Calculated properties

At the ωB97X-D3(BJ) level, gaseous TaO2(OH)⁺ (doublet, cation of: hydroxodioxotantalum) shows a highest Hirshfeld spin population on one lone O on the central Ta of 0.87 and a Hirshfeld spin population on the hydroxo ligand of 0.00.